YPd2Sn2 (I4/mmm)
functional: WC
density of states N(E) averaged over approximately EF ± 0.2 eV: 0.523 states/eV per atom